Calculated properties

formula  system  theory  remark  result
chd adsorbed on Ru(0001) precovered with 1.9 (MeCp) per nm²  1.59 nm² cell, chd: 1,3-cyclohexadiene  rev-vdW-DF2  this method missed its lab check on clean surfaces  binding energy to the surface (negative if bound) -2.05 eV
SiH3CH3* on iPr-DAD-precovered Si-terminated CoSi2(111) (0.7 iPr-DAD per nm²)  1.49 nm² cell, iPr-dad: 1,4-diisopropyl-1,4-diazabutadiene  r2SCAN+rVV10//rev-vdW-DF2  the same calculation in rev-vdW-DF2 missed its lab check on clean surfaces  binding energy to the surface (negative if bound) -0.37 eV
SiF3I adsorbed on Si-terminated HfSi(210) (axes b < c < a)  -  r2SCAN+rVV10//rev-vdW-DF2  the same calculation in rev-vdW-DF2 missed its lab check  binding energy to the surface (negative if bound) -0.75 eV; ΔE_form (ref. HF(g), SiH4(g), HI(g), H2(g)) -5.48 eV
Ru(EtCp)2 adsorbed on Al/Ru-terminated RuAl(110)  -  r2SCAN+rVV10//rev-vdW-DF2  the same calculation in rev-vdW-DF2 missed its lab check; the slab's lower magnetic state isn't used  binding energy to the surface (negative if bound) -1.50 eV; formation energy (reference species: Ru(s), CH4(g), H2(g)) 14.34 eV
SiH3N(CH3)2 adsorbed on Si-terminated PtSi(011) (axes b < a < c) precovered with 6.3 Cl per nm²  1.58 nm² surface supercell  r2SCAN+rVV10//rev-vdW-DF2  the same calculation in rev-vdW-DF2 missed its lab check on clean surfaces  binding energy to the surface (negative if bound) -0.37 eV
RuCp2 adsorbed on GaN(0001), with three Cl for every four top Ga atoms  associative (non-dissociative) adsorption at 0.95 nm⁻²  r2SCAN+rVV10  not checked against measurements; the gap nearly closes, so it's sensitive to the cell and method; the slab has an unscreened polarization field  ΔE_ads (negative means binding) -0.47 eV
HNMe2 adsorbed on α-quartz SiO2(10-10) with 7.6 vicinal silanols per nm²  associative (non-dissociative) adsorption at 0.76 nm⁻²  HSE06-D3//r2SCAN+rVV10  the same calculation in r2SCAN+rVV10 missed its lab check; at best metastable, as a reacted form is lower in r2SCAN+rVV10  ΔE_ads (negative means binding) -0.85 eV
HI* on Rh(111) at an EtCp precoverage of 1.9 nm⁻²  1.57 nm² surface supercell  r2SCAN+rVV10//rev-vdW-DF2  the same calculation in rev-vdW-DF2 missed its lab check on clean surfaces; the slab's lower magnetic state isn't used  binding energy to the surface (negative if bound) -0.65 eV